Computed values

Sc3In2N5 (I4/mmm), under biaxial strain of -1% in the (001) plane by DFT-PBE → E(ε) − E(0) 2.789 meV per atom, mean in-plane stress (negative in compression) -3.603 GPa